DFT results

HSE06 run on bixbyite In2O3 in Ia-3, no. 206, Ca substitutional on In, charge 0, spin 1/2, on the In site with 6 O at a mean 2.18 Å, about C1 symmetry, nucleus: In with 6 O at 2.12 to 2.24 Å, 2.23 Å from the atom with the most spin (remark: a lower, rearranged state exists; the isotropic part lacks core polarization) finished: ¹¹⁵In hyperfine A-tensor eigenvalue with the smallest absolute value = -66.0 MHz, ¹¹⁵In A-tensor principal component (middle in magnitude) = -68.0 MHz, largest-magnitude principal component of the indium-115 hyperfine interaction = -75.5 MHz
HSE06 run on Ga1 In1 O4 Zn1 in P2/m, no. 10, N interstitial, Ga and Zn ordered in rows, charge +1, spin 1, about Cs symmetry, nucleus: In with 6 O at 2.10 to 2.31 Å, 2.95 Å from the atom with the most spin (remark: this charge is never the stable one; the isotropic part lacks core polarization) finished: ¹¹⁵In hyperfine A-tensor eigenvalue with the smallest absolute value = 17.1 MHz, ¹¹⁵In A-tensor principal component (middle in magnitude) = 17.5 MHz, largest-magnitude principal component of the indium-115 hyperfine interaction = 28.1 MHz